DFT results

W2SnS3Se3 (space group Cm) | SCAN+rVV10 (remark: doubtful) | CBM effective mass: 0.50 m_e
Hg2Zn4TeSSe4 (space group C2) | HSE06 | highest phonon frequency at q = 0 for the cell used in the calculation: 283.9 cm-1 | mixing enthalpy with respect to Imm2 HgZn2SSe2 and Imm2 HgZn2TeSe2: 1.500 meV/atom
ZrAu2Zn (space group P4/mmm) | r²SCAN | D(E) averaged from about 0.2 eV below to about 0.2 eV above EF: 0.575 states/eV per atom | mean Fermi speed: 6.364 10⁵ m/s | intraband plasma frequency ωp (isotropic average): 6.455 eV | in-plane Drude plasma frequency: 7.004 eV | direction-averaged ρλ: 9.011 10⁻¹⁶ Ω m² | in-plane ρ0 × λ (⊥ c): 7.402 10⁻¹⁶ Ω m²
IrTeI (space group P3m1) | HSE06+D3(BJ) (remark: doubtful: it relaxed to a cell whose proportions differ from the given one's by over 8%) | formation energy per atom: -0.46 eV per atom
ScZrN (space group P-6m2), +1.5% equibiaxial strain in (11-20), other strain components zero | r²SCAN (remark: without LO-TO splitting) | highest optical phonon frequency at Γ: 524 cm-1
SrMg2N2 (space group P-3m1), (0001) in-plane biaxial strain of +1% | PBEsol (remark: without LO-TO splitting) | highest optical phonon frequency at Γ: 481 cm-1
CaMg2Ga4 (space group I4/mmm) | HSE06 | cell volume per atom: 20.4 Å3/atom
Ru5Ni (space group P-6m2), at p = 20 GPa | PBEsol | cell volume per atom: 12.2 Å3/atom
BaIrSnO6 (space group P312) | HSE06 (remark: not the ground state) | Hill-averaged shear modulus GH: 37.10 GPa | Young's modulus (Voigt–Reuss–Hill average): 98.18 GPa | C11: 190.9 GPa | C12: 104.1 GPa | C13: 52.28 GPa | C33: 101.8 GPa
RbAuO2 (space group C2/m) | LDA (remark: doubtful: it includes the strain energy of another functional's geometry) | formation energy per atom: -0.98 eV per atom
Zn4SSe2Te (space group Pmm2), +3.6% shear strain between [100] and [010] | PET-MAD-S 1.6 (machine-learned potential) | lowest optical phonon frequency at Γ (imaginary shown as negative): 55.20 cm-1
SrCa2SSe2 (space group Immm), -3.6% biaxial strain in the (001) plane | PET-MAD-S 1.6 (machine-learned potential) (remark: without LO-TO splitting) | highest optical phonon frequency at Γ: 268 cm-1
AuC2N3 (space group Cmcm), (001) in-plane biaxial strain of -1.2% | rVV10 | cell volume per atom: 13.9 Å3/atom
Ba2Ca2Sb2O (space group I4/mmm) | DD-r2SCANH | theoretical Eg: 1.32 eV
NaLaSe2 (space group R-3m) | PBEsol | CBM effective mass: 0.56 m_e
RbScTeSe (space group P1) | r²SCAN | direction-averaged optical dielectric constant: 6.330 | n∞ (orientational average): 2.516
Y4SiGeS2 (space group I-4m2) | SCAN+rVV10 | theoretical Eg: 0.00 eV
YSc2AlN4 (space group R-3m), +1.6% equibiaxial strain in (10-10), other strain components zero | AM05 | theoretical minimum direct energy gap: 1.154 eV
GePb5C2 (space group P3m1) | PBEsol | formation energy per atom: 0.81 eV per atom
BiCuHfS4 (space group Imma) | r²SCAN | density: 6.207 g/cm³ | avg. NN distance rNN: 2.436 angstrom | length of lattice vector a: 7.491 angstrom | lattice constant b: 7.589 angstrom | lattice parameter c: 10.90 angstrom | mean bond length between the Bi site and its 6 nearest neighbours: 2.773 angstrom
CsKCaH4 (space group I4mm) | r²SCAN | C13: 7.63 GPa | C33: 29.43 GPa | C44: 7.84 GPa | Poisson's ratio (Voigt–Reuss–Hill average): 0.230 | polycrystalline longitudinal sound velocity: 3.701 km/s | shear sound speed (polycrystalline): 2.192 km/s
Fr6Se2IBr (space group P-6m2), (0001) in-plane biaxial strain of +2% | HSE06 | theoretical Eg: 1.94 eV
RbTl2NbSe4 (space group I-42m) | TPSS | theoretical minimum direct energy gap: 2.116 eV
ScTa2 (space group Fd-3m) | PET-MAD-S 1.6 (machine-learned potential) | formation energy per atom: 0.06 eV per atom